Computed values

r²SCAN gives the (0 0 1) tetragonal Rh2Ta surface (No. 141) (12.0 Å film) a surface energy of 2.81 J/m2.

DD-RSH-CAM gives a N-for-O substitution (site 2 of 8) in monoclinic SiO2 (No. 12) (1 in 24) a calculated gap between filled and empty levels of 7.666 eV, a net spin moment of the cell of 1 μB and a largest spin moment on one atom of 0.641 μB.

r²SCAN predicts that a neutral vacancy on the F sublattice in trigonal PbNaCsF6 (No. 149) (27-atom cell) has a net spin moment of the cell of 1 μB and a largest spin moment on one atom of 0.164 μB.

r²SCAN+D3(BJ) predicts that a Hf-for-Zr substitution in orthorhombic ZrI2Cl (No. 40) (1 in 8) has a density of states within about 0.4 eV of the Fermi level of 0.438 states/eV per atom.